DFT results

| formula | symmetry | method | remark | calculated Eg [eV] | experiment |
|---|---|---|---|---|---|
| BeZnSnGeAs4 | #82 | HSE06 | - | 1.4 | - |
| GdAu3O6 | P63/mmc | HSE06 | - | 2.9 | - |
| paracostibite CoSbS | - | an optimally tuned hybrid with spin-orbit coupling | - | 0.8 | band gap = 0.69 eV (thermal gap from high-temperature resistivity, Arrhenius fit of resistivity) |
| β-In2Se3 | R-3m | TASK | - | 0.8 | band gap = 1.31 eV (β) |
| LiErHg2 | #225 | r²SCAN | 4f levels left out | 0.0 | - |
| DySi3O | P-3m1 | HSE06 | 4f levels left out | 1.2 | - |
| Ge6Sb3As | #160 | HSE06+D3 | - | 0.0 | - |
| Pt5Hf4SnS20 | #12 | G0W0 with spin-orbit coupling | - | 1.9 | - |